- Sc2In2AlN5 (R3m): PET-OMAD-S (machine-learned potential) lowest zone-center optical phonon frequency (negative if imaginary) 91.44 1/cm